Relaxed structures from a DFT study of an ordered monolayer of the phosphonic acid C18H39O3P (R-PO(OH)2 → RPO3H* + H*, R = octadecyl, H* on a surface anion) on bare hexagonal La2O3(0001)

They can include metastable forms, forms that only their symmetry keeps from distorting, and reference structures, such as a clean host or a free molecule. Many lattices were held, and may come from another functional. Learned potentials proposed many of the starting structures, and made any amorphous part.

A slab (36 C, 78 H, 20 La, 36 O and 2 P atoms), relaxed in rev-vdW-DF2 with the first 25 atoms held:
172
Lattice="-9.8216 3.4023 0 0 -6.8046 0 0 0 54" pbc="T T F"
O -1.966 -5.671 1
O -7.859 -2.269 1
O -3.93 -2.269 1
O -0.001 -2.269 1
O -5.894 1.134 1
La -3.93 -4.537 1.603
La -0.001 -4.537 1.603
La -5.894 -1.135 1.603
La -1.965 -1.135 1.603
La -7.858 2.267 1.603
O -5.895 -3.402 3.106
O -1.966 -3.402 3.106
O -7.859 0 3.106
O -3.931 0 3.106
O -0.002 0 3.106
La -1.969 -5.674 4.585
La -7.862 -2.271 4.585
La -3.933 -2.271 4.585
La -0.005 -2.271 4.585
La -5.898 1.131 4.585
O -3.933 -4.539 5.241
O -0.004 -4.539 5.241
O -5.897 -1.137 5.241
O -1.968 -1.137 5.241
O -7.861 2.265 5.241
O -5.879 1.092 6.98
O -1.913 -5.693 7.078
O -0.099 -2.34 7.075
O -7.843 -2.189 7.057
O -3.962 -2.203 7.133
La -7.854 2.261 7.629
La -3.904 -4.549 7.709
La -5.91 -1.082 7.731
La -9.799 -1.166 7.778
La -1.968 -1.112 7.764
O -9.637 3.147 8.958
O -5.88 -3.773 9.124
O -4.11 0.349 9.326
O -7.949 0.513 9.297
O -2.304 -3.543 9.405
H -9.699 -2.953 9.68
H -6.123 -2.963 9.687
O -6.179 -1.524 10.383
O -9.764 -1.541 10.485
O -1.864 -0.91 10.529
La -0.07 -2.374 10.633
La -6.009 0.975 10.635
La -3.799 -2.136 10.841
La -2.262 -5.526 11.064
O -4.397 -4.322 11.706
La -7.905 -1.95 11.845
O -8.029 2.405 11.796
O -1.838 -3.13 12.386
O -4.08 -0.249 12.407
H -4.64 -4.041 12.616
H -7.96 1.894 12.634
O -9.236 -0.104 12.871
O -6.537 0.048 12.916
O -5.472 -2.207 13.247
O -1.118 -5.337 13.389
P -0.855 -3.826 13.381
P -5.239 -0.69 13.362
H -0.486 -1.063 14.201
H -4.245 -4.975 14.409
H -8.929 1.413 14.829
C -0.987 -3.024 15.003
C -0.163 -1.726 15.027
C -4.797 -0.175 15.033
H -2.057 -2.831 15.2
H -3.783 -0.578 15.215
C -4.809 1.347 15.229
H -5.848 1.72 15.163
H -9.24 -2.552 15.45
H -5.481 -0.673 15.742
H -0.632 -3.731 15.774
H -4.055 -2.965 15.952
H -8.033 -3.583 16.244
C -9.062 -3.18 16.345
C -0.238 -0.939 16.334
H -3.098 -5.31 16.525
H -1.263 -0.545 16.479
C -4.173 -5.04 16.555
H -8.223 -0.551 16.734
C -4.309 -3.547 16.858
H -5.371 -3.311 17.073
H -0.036 -1.609 17.193
H -3.286 -1.03 17.433
H -4.612 1.18 17.385
C -9.148 -2.314 17.6
H -7.103 -1.599 17.615
C -8.127 -1.177 17.645
H -0.348 -5.292 17.681
H -2.376 -3.362 17.799
C -3.43 -3.103 18.027
H -7.348 1.477 18.069
C -3.511 -1.611 18.346
H -9.018 -2.952 18.497
H -4.552 -1.347 18.623
H -2.341 -5.935 18.803
H -3.693 -3.687 18.929
C -8.283 -0.3 18.887
H -9.309 0.118 18.909
H -6.246 0.429 18.976
C -7.274 0.844 18.977
H -1.528 -1.481 19.192
H -6.518 -3.316 19.433
C -2.56 -1.178 19.461
C -2.582 0.325 19.735
H -8.197 -0.934 19.792
H -3.612 0.632 20.007
H -1.379 -3.999 20.17
C -7.468 1.71 20.221
H -8.494 2.13 20.217
H -5.432 -4.376 20.343
C -6.458 -3.955 20.337
H -2.803 -1.727 20.39
H -0.589 -6.357 20.566
C -1.618 -6.044 20.837
H -5.707 -1.318 20.784
C -1.633 -4.539 21.101
H -7.407 1.071 21.125
H -2.664 -4.226 21.361
C -6.654 -3.091 21.583
H -7.679 -2.67 21.579
H -0.457 -2.045 21.59
H -4.615 -2.377 21.684
C -5.64 -1.954 21.69
H -1.86 0.222 21.773
H -9.468 -0.998 21.952
H -4.899 0.697 22.112
C -0.682 -4.106 22.217
H -6.591 -3.729 22.487
C -0.721 -2.605 22.506
H -1.761 -2.311 22.752
C -5.818 -1.082 22.932
H -6.844 -0.664 22.942
H -3.78 -0.359 22.983
C -4.806 0.06 23.014
H -0.927 -4.662 23.142
H -9.415 -3.51 23.079
H -4.05 -4.101 23.424
H -8.574 0.95 23.389
C -9.618 1.218 23.647
H -5.739 -1.713 23.84
C -9.684 2.709 23.977
H -0.909 -0.418 24.219
H -2.926 -5.138 24.314
C -3.955 -4.727 24.334
C -4.961 0.928 24.262
H -5.989 1.34 24.292
H -8.507 -1.629 24.547
H -0.041 -2.771 24.552
H -3.23 -2.04 24.737
H -7.734 -3.994 24.906
C -8.775 -3.692 25.138
H -4.862 0.295 25.166
C -8.8 -2.197 25.45
C -4.128 -3.846 25.572
H -5.162 -3.454 25.591
C -3.137 -2.684 25.628
H -0.017 -5.289 25.681
H -2.098 -3.052 25.662
H -7.577 0.277 26.04
H -9.06 2.543 26.043
H -6.851 -2.117 26.377
H -4.024 -4.47 26.479
H -3.298 -2.053 26.516
C -7.886 -1.805 26.612
C -7.909 -0.307 26.913
H -8.928 0.03 27.168
H -8.179 -2.374 27.513
H -7.251 -0.05 27.758
